Computed values

cubic HgTe [F-43m, No. 216], point defect Sn_Te, 1 out of 16 by DFT-LDA (remark: doubtful: it includes the strain energy of another functional's geometry) -> substitution energy E_sub 1.10 eV
inverse perovskite Ba3PbO, point defect As_Pb, 1 out of 7 by HSE06 hybrid DFT (remark: doubtful: it includes the strain energy of another functional's geometry) -> substitution energy E_sub -0.35 eV